Calculated properties

Compound & Space group & System & Functional & Remark & Magnetic moment [μB/atom] \\
\hline
tetragonal Pt₂PuSi₂ & P4/nmm, #129 & (001) biaxial strain, ε = +0.5% & r2SCAN meta-GGA & not the ground state & 1.07 \\